Calculated properties

[r²SCAN] hexagonal KO2Sc (P63/mmc, hexagonal): a-axis lattice constant = 3.211 Å, lattice parameter c = 12.21 Å, density ρ = 3.536 g cm⁻³, nearest-neighbor distance averaged over all atoms = 2.287 Å [expt.: KO2Sc (α-NaFeO2 type, R-3m): density = 3.46 g/cm³ (powder)]